With r2SCAN+rVV10, we obtain for Tl2AgAsCl6 (I4/m) a mean electron effective mass of 0.50 m_e.
With r2SCAN+rVV10, we obtain for Au(SeO3)Cl (P-1) a mean electron effective mass of 1.30 m_e.